{"compound": "wurtzite AlN with Zn on 25% of the cation sites and Ti on 25% of the cation sites", "system": "stress-free, one quasi-random Al24Zn12Ti12N48 cell, single domain", "method": "PBEsol", "remark": "not checked against measurements", "elastic constant C11 [GPa]": 294, "elastic constant C12 [GPa]": 139, "elastic constant C13 [GPa]": 126, "elastic constant C33 [GPa]": 248, "elastic constant C44 [GPa]": 79}
{"compound": "the aqueous reaction HF + Si(OH)3(CH2Cl) → CH3Cl + SiF(OH)3", "system": "undissociated molecules at 1 mol/L in pure water, no explicit solvent", "method": "r2SCAN-D4/SMD//B3LYP-D4", "remark": "checked against only a few measurements; the continuum hydrates HF too weakly", "Gibbs energy of reaction at 25 °C [kJ/mol]": -151.9}